First-principles data

compound & case & method & remark & result \\
\hline
clean Ru(0001) surface & surface Ru atom (bonded to 9 Ru, and to Cl of the adsorbate; level with the adsorbate-free surface's top heavy atom; one of 3 alike) beside reacted SiMe3Cl (split into C3H9Si (on Ru) and Cl (on Ru)), coverage 0.99 × 10¹⁴ cm⁻² & PBEsol ΔSCF on r2SCAN+rVV10 geometries & its lab check passed, but had no case like this; other products may be lower & Ru 3d5/2 core-level binding energy (CLBE, Fermi-level reference, aligned to one measured peak) 279.75 eV; Ru 3d5/2 binding energy shift relative to the substrate peak -0.24 eV \\
GaAs (F-43m) with C on 6.25% of the Ga sites (1.4×10²¹ cm⁻³) & periodic array of neutral dopants, at the undoped r2SCAN lattice, no spin-orbit coupling & r2SCAN & not checked against measurements; its carriers are neither clearly free nor bound; the conduction band edge is ill-defined & change in energy on doping of the lowest level arising from the conduction band edge splitting -0.783 eV; spectral weight of the lowest level formed by splitting of the conduction band edge Ec 61 %; ΔEC on doping, 2nd-lowest sublevel of the split edge 0.788 eV; spectral weight of the second-lowest level of the split conduction band edge 32 % \\